At the r²SCAN level, LiAlTe₂ in P3̄m1 shows a hole effective mass m_h* harmonically averaged over directions of 0.356 m_e. At the r2SCAN+D3(BJ)-ATM level, Cs₄SiGeS₆ in Cm (remark: doubtful) shows a hole effective mass m_h* harmonically averaged over directions of 2.184 m_e. According to HISS, InGa3PSbAs2 in Pmm2 has a hole effective mass m_h* harmonically averaged over directions of 0.159 m_e and a ΔE_mix vs. Pmm2 InGa₃PAs₃ and Pmm2 InGa₃PSb₃ of 3.786 meV/atom. At the GGA-PBEsol level, MgZn₅O₆ in P3̄m1 shows a hole effective mass m_h* harmonically averaged over directions of 1.081 m_e, a G_VRH of 74.06 GPa, a polycrystalline Young's modulus (Hill) of 195.6 GPa, an elastic stiffness coefficient c11 of 294.1 GPa and an elastic stiffness coefficient c12 of 130.7 GPa. According to vdW-DF, Hf2SnGeO8 in C222 (remark: doubtful) has a hole effective mass m_h* harmonically averaged over directions of 3.028 m_e. According to r2SCAN+SOC, ScAl₄P₅ in I4̄ has a hole effective mass m_h* harmonically averaged over directions of 0.738 m_e. At the TASK level, KNaSn2Br6 in R3 shows a hole effective mass m_h* harmonically averaged over directions of 0.649 m_e. At the optPBE-vdW level, KLiS in P6̄m2 (remark: doubtful) shows a hole effective mass m_h* harmonically averaged over directions of 1.220 m_e.